{"formula": "gas-phase oxygen transfer MoCp(CO)(NO) + N2O → MoOCp(CO)(NO) + N2", "xc": "r²SCAN-D4//ωB97X-D3(BJ) (ωB97X-V for some structures)", "remark": "the same calculation in ωB97M-V missed its lab check on activation energies; a far lower saddle may exist", "activation enthalpy at 298 K (from separated reactants, singlet path) [kJ/mol]": -28.7}
{"formula": "ordered Hf₀.₅Zr₀.₅O₂", "sg": "Pc, monoclinic", "case": "defect pair of F substituting for O and Y substituting for Hf (FO–YHf), polar orthorhombic phase, Hf and Zr in alternate (001) planes, charge -2, on the O site with 2 Zr at 2.04 to 2.16 Å and 1 Hf at 2.13 Å, atom: Y with 7 O at 2.15 to 2.56 Å and 1 F at 2.35 Å, part of the defect", "xc": "HSE06 ΔSCF on r²SCAN geometries", "remark": "such values missed their lab check, which had only other elements", "core-level Y 3d binding-energy shift (relative to Y on Hf's site at charge -1) [eV]": 0.08}
{"formula": "substrate-free ZrO₂ film with a thickness of 6 cation layers, cut parallel to the (001) plane of the polar Pca21 crystal", "case": "polar axis c, 1×2 cell, with 2 × (OH⁻ added on the positive face and H⁺ added on the negative face), doped with 2 Sc for Zr and 1 O vacancy per 53 Å² cell, dopants in the middle layers", "xc": "one-shot HSE06 on r²SCAN+rVV10 orbitals and geometries", "remark": "not checked against measurements; the doped film is only metastable; includes a lasting rearrangement of the host; sensitive to the arrangement of H; the k-mesh can miss a band edge", "ionisation energy (polarization's positive face) [eV]": 7.36, "ionisation energy (polarization's negative face) [eV]": 7.82, "electron affinity (polarization's positive face) [eV]": 2.16, "electron affinity (polarization's negative face) [eV]": 2.62, "calculated band gap (counting any surface states) [eV]": 5.20}
{"formula": "bare Ta(110)", "case": "C atom (in C3H9Si; bonded to 3 H and Si, and to Ta of the surface; one of 2 alike) of the adsorbed product of the step SiHMe3 → SiMe3* + H*, coverage 0.81 per nm²", "xc": "r²SCAN+rVV10", "remark": "the product may have lower forms", "shortest bond length C-H [Å]": 1.09, "longest bond length C-H [Å]": 1.12, "bond length C-Si [Å]": 1.93, "bond length C-Ta (to the surface) [Å]": 2.66, "height above the adsorbate-free surface's top heavy atom [Å]": 2.8}
{"formula": "bond-breaking step BH₃* → BH₂* + H* on chlorine-precovered rhodium (211), 5.6 Cl nm⁻²", "case": "1.07 nm² cell", "xc": "RPBE//rev-vdW-DF2", "remark": "not checked against measurements", "reaction energy (each species adsorbed separately) [eV]": -0.50}
{"formula": "polar orthorhombic (Pca21) HfO₂ with Ce on 12.5% of the cation sites", "case": "(001) film at +2% biaxial strain, one quasi-random Hf28Ce4O64 cell, lowest unconstrained path found for polarization reversal in 32 formula units", "xc": "HSE06 on r²SCAN+rVV10 geometries", "calculated band gap (at the transition state) [eV]": 3.82}
{"formula": "first intermediate in the cleavage of the Ge–O bond of the GeO cluster model Ge(OH)-OGeOH by H₃PO₄ in aqueous solution", "case": "3 further explicit waters, etchant at 1 mol/L, associative path; at this point: adduct", "xc": "ωB97M-V/SMD//B3LYP-D4", "Ge-O Wiberg bond order (bond to the leaving group)": 0.69, "intrinsic atomic orbital charge on the central Ge [e]": 0.87, "intrinsic atomic orbital charge on the leaving O [e]": -0.89}
{"formula": "Pt_i in a-SiN:H ([H] = 20 at.%)", "case": "charge +2, Fermi level at mid-gap, mean over cells' lowest sites", "xc": "r²SCAN+rVV10 on r²SCAN geometries", "remark": "not checked against measurements; the glass is a bond-switching model; the glass settled further in some cells; charge or spin leaves the guest in some cells", "solution energy (against bulk Pt) [eV]": 3.47, "solution energy (against a free Pt atom) [eV]": -2.64}
{"formula": "cassiterite (O₂Sn)", "case": "Hg substituting for Sn (HgSn), net spin 2 μB at charge 0 and 1 μB at charge -1", "xc": "HSE06 + one-dimensional multiphonon theory", "remark": "from an extrapolated curve; depends on where the coupling is taken; such values missed their lab check badly, and real capture can be far faster", "direct multiphonon capture cross-section at 300 K (electron capture at charge 0) [cm²]": 4.7e-16, "direct multiphonon capture cross-section at 150 K (electron capture at charge 0) [cm²]": 4.7e-16, "direct multiphonon capture cross-section at 450 K (electron capture at charge 0) [cm²]": 5.3e-16, "direct multiphonon capture coefficient at 300 K (electron capture at charge 0) [cm³/s]": 1.1e-08, "activation energy of the capture cross-section near 300 K (electron capture at charge 0) [eV]": 0.01}
{"formula": "O₄SiZr", "sg": "I4₁/amd, tetragonal", "case": "W hopping between interstitial positions, path: the lowest for long-range travel along one line, charge +2", "xc": "HSE06", "remark": "a change of spin could lower the barrier; the supercell may bias an open shell's anisotropy; not checked against measurements", "slope of the migration barrier with tensile biaxial strain in the (001) plane [meV/%]": -159, "slope of the migration barrier with tensile strain under uniaxial stress along [100] (minimum over orientations) [meV/%]": -82, "slope of the migration barrier with tensile strain under uniaxial stress along [100] (maximum over orientations) [meV/%]": -70}
{"formula": "N on Si's site with added H near the interface of pseudomorphic Si0.75Ge0.25 on Si(001)", "case": "3.1 Å into the Si0.75Ge0.25 from interface 1", "xc": "r²SCAN", "remark": "one site in one model; this method missed its lab check", "Si-H bond length (charge state 0) [Å]": 1.472, "harmonic Si-H stretch wavenumber (charge state 0) [cm-1]": 2273, "anharmonic Si-H stretch wavenumber (charge state 0) [cm-1]": 2184, "harmonic Si-D stretch wavenumber (charge state 0) [cm-1]": 1635, "anharmonic Si-D stretch wavenumber (charge state 0) [cm-1]": 1590}
{"formula": "adsorbed RuCl₄ reacting with adsorbed H to give adsorbed RuCl₃ plus adsorbed HCl on the Al-terminated (100) surface of RuAl precovered with 16.7 H per nm²", "case": "1.07 nm² cell", "xc": "harmonic transition-state theory on rev-vdW-DF2", "remark": "this method missed its lab check on clean surfaces' barriers; the layer rearranges into a higher form than its reference, and a lower one may exist; it may split as it lands; the barrier may be too high, as the path starts above the reactants' lowest state; only an estimate, as no saddle converged; may be too fast, as any rise to the separated fragments isn't counted; further bonds break past the saddle", "log10 of the forward rate constant in s⁻¹ (200 °C, per site at unit coverages)": -30.3, "log10 of the forward rate constant in s⁻¹ (300 °C, per site at unit coverages)": -22.8, "log10 of the forward rate constant in s⁻¹ (400 °C, per site at unit coverages)": -17.4}
{"formula": "2D NbOI₂ (monolayer, NbOI₂ prototype)", "case": "at +1% biaxial strain, in a form with no polar shift, on the polar form's lattice", "xc": "LDA", "remark": "not checked against measurements", "energy relative to the polar form [meV per 8-atom cell]": 1.9}
{"formula": "atomic P adsorbate on the Si-terminated ZrSi₂ (021) facet", "case": "axes c < a < b, 1.6 P atoms/nm², most stable site", "xc": "rev-vdW-DF2", "largest displacement of a host atom [Å]": 0.09, "strain energy of the host lattice [eV]": 0.05}
{"formula": "the aqueous cleavage of the B-O bond of B(OH)2-OSi(OH)3 (a cluster model of borosilicate glass) by HF2⁻", "case": "1 further explicit water, etchant at 1 mol/L, associative path", "xc": "ωB97M-V/SMD//B3LYP-D4", "remark": "this method missed its lab check; with so few waters the barrier may be far off", "gas-phase electronic part of the Gibbs energy barrier at 25 °C [kJ/mol]": 55.4, "continuum solvation part of the Gibbs energy barrier at 25 °C [kJ/mol]": -8.1, "zero-point part of the Gibbs energy barrier at 25 °C [kJ/mol]": -1.4, "thermal enthalpy part of the Gibbs energy barrier at 25 °C [kJ/mol]": -0.2, "entropic (-TΔS) part of the Gibbs energy barrier at 25 °C [kJ/mol]": 0.7}
{"formula": "amorphous InGaZnO_x (In/Ga/Zn molar ratio 2/1/1)", "case": "O atom (neighbours Ga at 1.89 Å (which has 4 O), Zn at 2.02 Å (4 O), In at 2.27 Å (6 O), In at 2.35 Å (6 O)), defect-free, quenched sample 6, 1 eV broadening, energy scale calibrated to ZnO's measured peak", "xc": "LAK with a full core hole on r²SCAN geometries", "remark": "such values missed their lab check; a learned potential made the glass", "onset of the O K-edge absorption (where the cross-section reaches 0.25 Mb) [eV]": 531.90, "centroid of the O K-edge absorption (over 528 to 548 eV) [eV]": 538.44, "peak energy of the O K-edge absorption (1st of 2 peaks) [eV]": 534.4, "peak energy of the O K-edge absorption (2nd of 2 peaks) [eV]": 538.9}
{"formula": "amorphous InGaZnO_x (In/Ga/Zn molar ratio 1/1/4)", "case": "Zn atom (neighbours O at 1.97, 2.04, 2.06 and 2.37 Å; H at 1.78 Å; nearest metal Zn at 2.98 Å; 1.78 Å from the defect) at an O vacancy holding two H (charge +2; as one H on metal and a hydroxyl; the missing O was bonded to 2 In and 2 Zn; nearest metals In at 1.9 Å, Zn at 2.1 Å, Zn at 2.2 Å, Ga at 3.1 Å and In at 3.2 Å)", "xc": "r²SCAN", "remark": "such values missed their lab check; a learned potential made the glass", "quadrupole coupling C_Q of ⁶⁷Zn [MHz]": 8.0, "field-gradient asymmetry η": 0.78}
{"formula": "phosphosilicate glass (P/Si molar ratio 0.125, simulated as Si₃₂P₄O₇₄)", "case": "reaction Si-O + H2S → Si-SH + H-O of one molecule with one Si-O bond, at one 1.62 Å bond picked as typical, with the attacked Si bonded to 4 O, and the leaving O to 2 Si at an angle of 148° to the bond, with the molecule beside it, before it reacts", "xc": "r²SCAN+rVV10", "remark": "the glass is a bond-switching model", "distance from the attacked Si to the leaving O [Å]": 1.63, "distance from the attacked Si to the molecule's S [Å]": 3.56, "distance from the molecule's S to the transferred H [Å]": 1.34, "distance from the leaving O to the transferred H [Å]": 2.45}
{"formula": "AlN", "case": "defect pair of Ge substituting for Al and a N self-interstitial (Ge(Al)–Nᵢ), charge +1, spin 1/2, about Cs symmetry, nucleus: N with 1 Ge at 1.84 Å and 3 Al at 1.89 to 1.94 Å, 2.82 Å from the atom with the most spin, mean of 2 alike", "xc": "DD-PBE0 on HSE06 geometries", "isotropic ¹⁴N hyperfine coupling a [MHz]": 2.75, "axial ¹⁴N hyperfine coupling b (A∥ = a + 2b) [MHz]": 0.90, "quadrupole coupling eQVzz/h of ¹⁴N [MHz]": 1.97, "net spin on the atom (in its Voronoi cell) [electrons]": 0.014}
{"formula": "Cl_O in the a-HfO₂/a-SiO₂ stack between TiN(001) contacts with 1.7 excess O per nm²", "case": "11.3 Å from the electrode's outer plane at interface 1 (with the amorphous HfO2) and 0.9 Å from the boundary between the oxides, in the amorphous HfO2, at a site bonded to 3 Hf, 8.6×10¹³ per cm²", "xc": "r²SCAN", "remark": "one site in one model; includes a wider rearrangement of the stack; a lone defect's would differ; not checked against measurements", "formation energy at the electrode's Fermi level (against Cl2 molecules and O2 molecules) [eV]": 2.80}
{"formula": "O vacancy near the interfaces of Al₂O₃ over SiO₂ on Si(001)", "case": "0.9 Å into the amorphous SiO2 from interface 4, the lower (001) face of Si against SiO2, at a site bonded to 2 Si, Fermi level at the VBM of Si, against O2 molecules", "xc": "HISS", "remark": "one site in one model; not checked against measurements", "formation energy (charge 0) [eV]": 5.57}
{"formula": "Al₃V", "sg": "I4/mmm, tetragonal", "case": "D022 structure", "xc": "r²SCAN", "Bader charge of V (on the site beside 12 Al) [e]": -0.04, "Bader charge of Al (on the site beside 4 V and 8 Al) [e]": 0.12, "Bader charge of Al (on the site beside 8 Al and 4 V) [e]": -0.04}
{"formula": "C", "sg": "Fd-3m", "case": "Be on C's site next to O on C's site, charge -1, Cs symmetry, atom: the defect's Be, with 1 O and 3 C as neighbours", "xc": "r²SCAN", "on-site force constant (stiffest axis, with all other atoms held) [eV/Å²]": 33.3, "on-site force constant (middle axis, with all other atoms held) [eV/Å²]": 32.0, "on-site force constant (softest axis, with all other atoms held) [eV/Å²]": 21.9}
{"formula": "amorphous In-Zn oxide (In:Zn = 1:2)", "case": "O atom (bonded to 2 In and 2 Zn; 3.83 Å from the defect) at an O vacancy with one H 2.4 Å away (charge -1; as H on metal; the missing O was bonded to 2 In and 2 Zn; the metals nearest to the vacant site are In at 1.8 Å, Zn at 2.2 Å, In at 2.4 Å, Zn at 2.4 Å and Zn at 3.5 Å)", "xc": "LAK on r²SCAN geometries", "remark": "such values missed their lab check; a learned potential made the glass; it may ionize in a larger cell; metals trap two of the electrons, and in HSE06 such forms are almost never as stable as charge +1", "quadrupole coupling C_Q of ¹⁷O [MHz]": 1.43}
{"formula": "α-Al₂O₃", "sg": "R3̄c, rhombohedral", "case": "W substituting for Al (WAl), net spin 1 μB at charge +2 and 2 μB at charge +1", "xc": "DD-r²SCAN", "remark": "a lower state was found; such values missed their lab check", "vertical emission energy if radiative (electron capture at charge +2) [eV]": 4.89, "vertical photoionization energy (electron release from charge +1) [eV]": 7.43, "vertical emission energy if radiative (hole capture at charge +1) [eV]": 2.72, "vertical photoionization energy (hole release from charge +2) [eV]": 5.26}
{"formula": "Mo", "sg": "Im3̄m, cubic", "case": "interstitial carbon paired with off-centre substitutional fluorine on the molybdenum site, 108-site supercell", "xc": "RPBE on rescaled r²SCAN geometries", "remark": "not checked against measurements; may include binding to the vacancy beside F; the interaction reaches far, so further shells and periodic images may matter", "binding energy (of the most stable configuration found, positive if they attract) [eV]": 1.336}
{"formula": "Ir_5 on clean monoclinic WO₃(001)", "case": "lowest form found, unreacted with the surface", "xc": "r²SCAN+rVV10", "remark": "this method missed its lab check; an atom lies within the surface", "binding energy per atom against isolated adatoms (positive if bound) [eV]": 1.29, "energy to detach one atom as an isolated adatom [eV]": 1.65}
{"formula": "amorphous In-Ga-Zn oxide (In:Ga:Zn = 1:1:2)", "case": "In atom (neighbours O at 2.11, 2.16 and 2.18 Å; H at 2.05 Å; nearest metal Zn at 2.78 Å; 1.63 Å from the defect) with the most spin in its sphere at an O vacancy holding one H (charge 0; as H on metal; the missing O was bonded to 1 In, 1 Ga and 2 Zn; nearest metals In at 1.6 Å, Zn at 2.3 Å, Zn at 2.4 Å, Ga at 2.4 Å and Ga at 3.5 Å)", "xc": "HSE06 on r²SCAN geometries", "remark": "not checked against measurements; a learned potential made the glass; this method's Ga and In couplings were 30 to 70% too small in two measured radicals; the isotropic part lacks core polarization; this form is never the stable one in HSE06", "isotropic ¹¹⁵In hyperfine coupling [MHz]": 4097, "principal ¹¹⁵In hyperfine value (smallest in size) [MHz]": 4016, "principal ¹¹⁵In hyperfine value (middle in size) [MHz]": 4027, "principal ¹¹⁵In hyperfine value (largest in size) [MHz]": 4247}
{"formula": "Ge", "case": "defect pair of a N substitutional and a Sn substitutional (NGe–SnGe), at the measured lattice, charge +1, C3v symmetry, local vibrational mode: the 2nd highest of 2, 2-fold degenerate", "xc": "HSE06", "harmonic wavenumber (64-site cell, one k-point) [cm-1]": 425}
{"formula": "SiF₃-Ge(GeH₃)₃ (SiGe cluster model) + H2O at TS1 of aqueous Si-Ge bond cleavage", "case": "3 further explicit waters, in pure water, associative path; at this point: Si-O forms and H transfer", "xc": "B3LYP-D4/C-PCM", "Si-Ge distance (bond to the leaving group) [Å]": 2.386, "magnitude of the imaginary frequency [cm-1]": 204, "Si-O distance (forming bond) [Å]": 2.259, "angle between the forming bond and the bond to the leaving group [degrees]": 177}
{"formula": "added oxygen atom in amorphous Cu₅₀Zr₅₀", "case": "in one cell, at the most stable site, with nearby atoms Zr 2.19, Zr 2.23, Zr 2.27, Zr 2.30, Zr 2.41, Zr 2.46 Å away, without zero-point energy", "xc": "r²SCAN", "remark": "not checked against measurements; a learned potential made the glass", "solution energy at the most stable site (per atom, from triplet O2 gas) [eV]": -5.85}
{"formula": "hydroxylated monoclinic HfO2(-111), with 2.3 terminal OH and 2.3 bridging OH per nm²", "case": "C atom (bonded to H, C and 2 Co) of intact adsorbed dicobalt hexacarbonyl tert-butylacetylene, coverage 0.76 per nm²", "xc": "HSE06 ΔSCF on r²SCAN+rVV10 geometries", "remark": "not checked against measurements; less sure, as electrons probably drifted into a level that the hole pulls down", "core-level C 1s binding-energy shift (relative to C bonded to H, C and 2 Co in gaseous CCTBA) [eV]": -0.20}